First-principles data

Formula; Case; Theory; Remark; Electric quadrupole coupling constant C_Q of the O-17 nucleus [MHz]; EFG tensor asymmetry
a-In-Zn-O (cation ratio In:Zn = 5:1); "O atom (bonded to 3 In and 1 Zn; 2.74 Å from the defect) at an O vacancy holding one H (charge +1; as H on metal; the missing O was bonded to 3 In; nearest metals In at 1.9 Å, In at 2.0 Å, In at 2.1 Å, In at 3.6 Å and In at 3.7 Å)"; r2SCAN; "such values missed their lab check; a learned potential made the glass; the sign means little, as η is near 1"; 3.05; 0.97